Calculated properties

Q: What does LDA give for TiO2:Ga (rutile, 2 Ga_Ti + 1 V_O in 8 f.u.) (energetically preferred among the configurations studied, no residual stress, space group No. 8 (Cm), a ≤ b (ideal rutile host axes), monodomain at 0 K with strain held fixed) (remark: the same calculation in r2SCAN+rVV10 missed its lab check; functionals disagree on whether it's polar; the cell is polar, so this may be a frozen ferroelectric's response; undoped rutile TiO2 comes out much too soft)?
A: The static relative permittivity εr (lowest principal value) is 50.7, the principal static dielectric constant ε2 (ε1 ≤ ε2 ≤ ε3) is 81.8 and the static dielectric constant κ along the highest-permittivity principal axis is 175.

Task: estimate the LDA result for perovskite SrHfO3 ((001) film at 0% biaxial strain, space group Pnma, pseudocubic axes a ≤ b, single domain at 0 K and fixed strain) (remark: not checked against measurements).
Answer: static relative permittivity εr (lowest principal value) 26.0, principal static dielectric constant ε2 (ε1 ≤ ε2 ≤ ε3) 28.3 and static dielectric constant κ along the highest-permittivity principal axis 30.1

Q: What does LDA give for a (111)-oriented SrTiO3/SrHfO3 perovskite superlattice (period of 1 + 1 cation planes, relaxed to zero stress, P21/c, pseudocubic frame with a ≤ b ≤ c, mechanically clamped single-domain response at 0 K) (remark: the same calculation in r2SCAN+rVV10 missed its lab check; omits the quantum motion that keeps real SrTiO3 non-polar)?
A: The static relative permittivity εr (lowest principal value) is 46.2, the principal static dielectric constant ε2 (ε1 ≤ ε2 ≤ ε3) is 51.9 and the static dielectric constant κ along the highest-permittivity principal axis is 58.4.

Q: What does r²SCAN+rVV10 with PBEsol's Born charges and ε∞ give for TiO2:Sc (rutile, 2 Sc_Ti + 1 V_O in 8 f.u.) (most stable configuration found, pseudomorphic (110) film on MoO2, Cm symmetry, parent rutile axes a ≤ b, monodomain, 0 K, fixed strain) (remark: this method missed its lab check; for one orientation of the dopants; undoped rutile TiO2 comes out much too soft)?
A: The static relative permittivity εr (lowest principal value) is 10.4, the principal static dielectric constant ε2 (ε1 ≤ ε2 ≤ ε3) is 24.1 and the static dielectric constant κ along the highest-permittivity principal axis is 50.4.

Q: What does PBEsol give for Ruddlesden-Popper Sr3Ti2O7 ((001) film clamped to the lattice of SrMoO3, space group Cmc21, the ideal Ruddlesden-Popper cell's axes a ≤ b, single domain at 0 K and fixed strain) (remark: the same calculation in r2SCAN+rVV10 missed its lab check; functionals give different space groups; the cell is polar, so this may be a frozen ferroelectric's response)?
A: The static relative permittivity εr (lowest principal value) is 25.1, the principal static dielectric constant ε2 (ε1 ≤ ε2 ≤ ε3) is 102 and the static dielectric constant κ along the highest-permittivity principal axis is 171.

Q: What does PBEsol give for (Y, Al) co-substituted perovskite SrTiO3 (3 Y on Sr sites and 3 Al on Ti sites per 8 formula units) (one SQS supercell relaxed to zero stress, P1 symmetry, apc ≤ bpc ≤ cpc, monodomain, fixed-strain response at T = 0 K) (remark: the same calculation in r2SCAN+rVV10 missed its lab check; the cell is polar, so this may be a frozen ferroelectric's response; omits the quantum motion that keeps real SrTiO3 non-polar)?
A: The static relative permittivity εr (lowest principal value) is 44.6, the principal static dielectric constant ε2 (ε1 ≤ ε2 ≤ ε3) is 93.8 and the static dielectric constant κ along the highest-permittivity principal axis is 118.

Q: What does r²SCAN+rVV10 with PBEsol's Born charges and ε∞ give for a (111)-oriented SrTiO3/CaTiO3 perovskite superlattice (1 and 1 cation planes in turn, stress-free, space group Pmn21, pseudocubic axes a ≤ b ≤ c, single domain at 0 K and fixed strain) (remark: this method missed its lab check; functionals disagree over twofold along one direction; the cell is polar, so this may be a frozen ferroelectric's response; omits the quantum motion that keeps real SrTiO3 non-polar)?
A: The static relative permittivity εr (lowest principal value) is 132, the principal static dielectric constant ε2 (ε1 ≤ ε2 ≤ ε3) is 327 and the static dielectric constant κ along the highest-permittivity principal axis is 670.

Task: estimate the r²SCAN+rVV10 with PBEsol's Born charges and ε∞ result for KTaO3 perovskite ((001) film at +3% biaxial strain, space group Amm2, pseudocubic axes a ≤ b, single domain at 0 K and fixed strain) (remark: this method missed its lab check; the soft mode is very sensitive to the pseudopotentials).
Answer: static relative permittivity εr (lowest principal value) 20.2, principal static dielectric constant ε2 (ε1 ≤ ε2 ≤ ε3) 29.1 and static dielectric constant κ along the highest-permittivity principal axis 35.3

Task: estimate the PBEsol result for rutile TiO2 ((101) film at +1% biaxial strain, space group P1, the ideal rutile cell's axes, single domain at 0 K and fixed strain) (remark: the same calculation in r2SCAN+rVV10 missed its lab check; its symmetry isn't settled; undoped rutile TiO2 comes out much too soft).
Answer: static relative permittivity εr (lowest principal value) 185, principal static dielectric constant ε2 (ε1 ≤ ε2 ≤ ε3) 207 and static dielectric constant κ along the highest-permittivity principal axis 690

Q: What does LDA give for Ca-doped rock-salt MgO (4 Ca replacing Mg in 16 formula units) (one SQS supercell relaxed to zero stress, P1 symmetry, apc ≤ bpc ≤ cpc, monodomain, fixed-strain response at T = 0 K) (remark: the same calculation in r2SCAN+rVV10 missed its lab check; r2SCAN+rVV10 misses the rise in permittivity seen in real (Be,Mg)O films)?
A: The static relative permittivity εr (lowest principal value) is 12.6, the principal static dielectric constant ε2 (ε1 ≤ ε2 ≤ ε3) is 13.7 and the static dielectric constant κ along the highest-permittivity principal axis is 15.0.

Task: estimate the LDA result for rutile TiO2 ((101) film strained 25% of the way to the lattice of RhO2, space group P21/c, the ideal rutile cell's axes, single domain at 0 K and fixed strain) (remark: the same calculation in r2SCAN+rVV10 missed its lab check; functionals disagree over twofold along one direction; undoped rutile TiO2 comes out much too soft).
Answer: static relative permittivity εr (lowest principal value) 171, principal static dielectric constant ε2 (ε1 ≤ ε2 ≤ ε3) 188 and static dielectric constant κ along the highest-permittivity principal axis 297

Task: estimate the LDA result for anatase TiO2 with 3 Sc for Ti and 1 interstitial Sc in 12 formula units (lowest arrangement found, stress-free, space group P1, the ideal anatase cell's axes a ≤ b, single domain at 0 K and fixed strain) (remark: the same calculation in r2SCAN+rVV10 missed its lab check; a very soft mode makes the permittivity uncertain along one axis; functionals disagree over twofold along one direction; the cell is polar, so this may be a frozen ferroelectric's response).
Answer: static relative permittivity εr (lowest principal value) 19.3, principal static dielectric constant ε2 (ε1 ≤ ε2 ≤ ε3) 40.6 and static dielectric constant κ along the highest-permittivity principal axis 267

Task: estimate the PBEsol result for anatase (TiO2)_8 containing 3 substitutional Ge at Ti positions (P2, one SQS relaxed to σij = 0, ideal anatase frame with a ≤ b, single domain, 0 K, constant strain) (remark: the same calculation in r2SCAN+rVV10 missed its lab check).
Answer: static relative permittivity εr (lowest principal value) 19.4, principal static dielectric constant ε2 (ε1 ≤ ε2 ≤ ε3) 26.3 and static dielectric constant κ along the highest-permittivity principal axis 31.8

Q: What does PBEsol give for rutile-type TiO2 with 1 Ge substituted for Ti per 8 formula units (coherent (101) epilayer on MoO2 substrate, SG P1, ideal rutile crystal axes, single domain, 0 K, const. strain) (remark: the same calculation in r2SCAN+rVV10 missed its lab check; the cell is polar, so this may be a frozen ferroelectric's response; undoped rutile TiO2 comes out much too soft)?
A: The static relative permittivity εr (lowest principal value) is 56.0, the principal static dielectric constant ε2 (ε1 ≤ ε2 ≤ ε3) is 99.9 and the static dielectric constant κ along the highest-permittivity principal axis is 133.

Task: estimate the r²SCAN+rVV10 with PBEsol's Born charges and ε∞ result for perovskite SrTiO3 with 1 La and 1 Li both substituting for Sr per 8 formula units (lowest arrangement found, stress-free, space group Amm2, pseudocubic axes a ≤ b ≤ c, single domain at 0 K and fixed strain) (remark: this method missed its lab check; the cell is polar, so this may be a frozen ferroelectric's response; omits the quantum motion that keeps real SrTiO3 non-polar).
Answer: static relative permittivity εr (lowest principal value) 49.0, principal static dielectric constant ε2 (ε1 ≤ ε2 ≤ ε3) 84.1 and static dielectric constant κ along the highest-permittivity principal axis 147

Q: What does LDA give for a rutile TiO2 supercell (8 formula units) containing 2 interstitial Li plus 2 Ga substituting for Ti (lowest-energy arrangement identified, unstressed, C2, a ≤ b in the ideal rutile setting, single-domain constant-strain response at 0 K) (remark: the same calculation in r2SCAN+rVV10 missed its lab check; functionals give different forms of the rutile cell; undoped rutile TiO2 comes out much too soft)?
A: The static relative permittivity εr (lowest principal value) is 37.2, the principal static dielectric constant ε2 (ε1 ≤ ε2 ≤ ε3) is 41.6 and the static dielectric constant κ along the highest-permittivity principal axis is 68.3.